Calculated properties

1. solid BiNi(thd)2(hfac)3, molecular solid with P$\bar{1}$ symmetry, 2-formula-unit primitive cell, idealized ordered version of a disordered crystal: r²SCAN-D4//rev-vdW-DF2 (remark: the same calculation in rev-vdW-DF2 missed its lab check on differences between like compounds) electronic sublimation energy (no vibrational corrections) 178.2 kJ mol⁻¹, approximate solid-to-gas enthalpy change at 298 K (static energy change − 2RT) 173.2 kJ mol⁻¹, ΔE$_{disp}$ (D4 part of the static sublimation energy) 121.2 kJ mol⁻¹
2. the reaction H2* → 2 H* on Ir(111) precovered with 2.5 Me-amd per nm², 1.61 nm² cell, Me-amd: N,N'-dimethylacetamidinate: harmonic transition-state theory on rev-vdW-DF2 (remark: this method missed its lab check on clean surfaces' barriers; the saddle is mainly another motion than the bond's breaking) log₁₀ of the forward rate constant k$_f$ (s⁻¹) at 200 °C 9.9, log₁₀ of the forward rate constant k$_f$ (s⁻¹) at 300 °C 10.3, log₁₀ of the forward rate constant k$_f$ (s⁻¹) at 400 °C 10.6, log10 of the reverse rate coefficient in s⁻¹ per surface site at 300 °C, for unit coverages of the reacting species 4.6, log10(reaction probability per collision from the gas) at 300 °C, site blocking by the layer ignored -2.3
3. OH-terminated amorphous InGaZnO$_4$ (6.9 OH nm⁻²), band of the scissor of SiH2 bonded to N and O (mixed with the C-C stretch of CH3 bonded to C; one mode per cell) at the reacting site before the step O-H* + O-SiH2(NEt2)* → (O)2SiH2* + HNEt2 (earlier: SiH2(NEt2)2 binds at O-H and loses NEt2 as HNEt2), computational cell 1.2 nm² in area: r²SCAN+rVV10 (remark: such values missed their lab check in r2SCAN+rVV10; one small patch, and a learned potential made the glass) harmonic vibrational frequency 924 cm-1
4. bare wurtzite ZnO(10-10), C atom (in C3H9Si; bonded to 3 H and Si; C-Si 1.86 Å; one of 2 alike) of reacted SiMe3Cl (split into C3H9Si (on O) and Cl (on Zn)), coverage 0.75 per nm²: HSE06 ΔSCF on r²SCAN+rVV10 geometries (remark: its lab check passed, but had no case like this; other products may be lower) C 1s BE (vs. E$_{vac}$ of the adsorbate-free surface, one-point calibration to experiment) 289.17 eV
5. Ca1 F2 (space group Fm$\bar{3}$m), vacancy–Na complex (V$_{\mathrm{Ca}}$–Na$_{\mathrm{Ca}}$), in the lowest-energy configuration along its migration path: PBEsol (remark: the pair may not be bound; not checked against measurements) lowest diagonal component of the elastic dipole tensor in its principal axes, for charge state -3 and a Fermi level at the valence band edge (positive if it swells the crystal) 13.5 eV, median eigenvalue of P$_{ij}$ for q = -3 and E$_F$ = E$_v$ (positive = lattice expansion) 13.6 eV, largest principal value of the elastic dipole tensor in charge state -3 with the Fermi level at the VBM (positive for lattice expansion) 13.6 eV
6. homogeneous gas-phase protolytic reaction between TaBr$_5$ and CH$_3$SH producing Ta(CH$_3$S)Br$_4$ and HBr: ωB97X-D3(BJ) r(Ta–S) for the bond formed in the first product 2.33 angstrom, Ta-S Mayer BO (bond formed, product 1) 1.34, Hirshfeld partial charge on the Ta atom of the first product 0.46 e, distance between the newly bonded H and Br atoms in the second product 1.42 angstrom, H-Br Mayer BO (bond formed, product 2) 0.99
7. hydroxylated α-Al2O3(1-102), with 4.1 terminal OH and 4.1 bridging OH per nm², after adsorbing 6.6 HF per nm², reaction HF(g) → HF(surface, split or whole), 1.22 nm² cell: HSE06//r²SCAN+rVV10 (remark: not checked against measurements; a rebuilt layer, which a real surface needn't reach; the starting surface has a lower form) coverage-averaged reaction energy, 0 → this coverage -1.69 eV, mean ΔE$_{rxn}$ from 4.9 nm⁻² up to this coverage -0.97 eV
8. Sn(CH$_2$)(CH$_3$)$_3$ + HCl abstraction channel of the gas-phase Cl + Sn(CH$_3$)$_4$ reaction: transition-state theory with Eckart tunneling on CCSD(T)//ωB97X-D3(BJ) (remark: this method's rates of abstraction were about tenfold off measurements; its basis overbinds saddles with such heavy atoms, so the barrier is probably too low) log10 rate constant (cm3 molecule-1 s-1, 100 °C, high-P limit) -10.4, log10 rate constant (cm3 molecule-1 s-1, 200 °C, high-P limit) -10.5, log10 rate constant (cm3 molecule-1 s-1, 300 °C, high-P limit) -10.6, log10 rate constant (cm3 molecule-1 s-1, 400 °C, high-P limit) -10.6
9. 4H-SiC (space group P63mc), interstitial Ru, 4H polytype, charge +1, spin 1/2, about Cs symmetry, nucleus: Si with 4 C at 1.78 to 2.01 Å and 1 Ru at 2.17 Å, 2.17 Å from the atom with the most spin, mean of 2 alike: DD-PBE0 on HSE06 geometries integrated spin magnetization in the atom's Voronoi volume 0.037 electrons
10. an O vacancy with added 2 H near the interface of HfO2/SiO2 on Si0.75Ge0.25(001) strained to Si, 0.9 Å into the amorphous SiO2 from interface 1, the upper (001) face of Si0.75Ge0.25 against SiO2: HSE06 (remark: one site in one model; not checked against measurements) defect passivation energy with a reservoir of H$_2$ molecules and a mid-gap Fermi level in Si$_{0.75}$Ge$_{0.25}$ (negative for an exothermic reaction) -1.29 eV
11. pristine W(110), C atom (bonded to 2 C and F, and to W of the surface; one of 2 alike) of intact adsorbed hexafluorobutadiene, at a coverage of 0.88/nm²: r²SCAN on r²SCAN+rVV10 geometries (remark: at best metastable, as a reacted form is lower) ground-state q$_{Bader}$(C) 0.25 e, QTAIM charge of C in the presence of the core hole, including the hole's charge -0.66 e, increase in the adsorbate's Bader electron population with the core hole (an overestimate of the charge transfer) 0.90, spread of initial-state C 1s binding-energy shifts over like sites (maximum minus minimum) 0.13 eV
12. SiH3CH3 adsorbed on Si-terminated MnP-type RhSi(011) (axes b < a < c) precovered with 12.6 Si per nm², 1.58 nm² cell: optB88-vdW//rev-vdW-DF2 (remark: the same calculation in rev-vdW-DF2 missed its lab check on clean surfaces; the search may have missed a lower arrangement of the layer) ΔE$_{ads}$ (negative for stable adsorption) -0.42 eV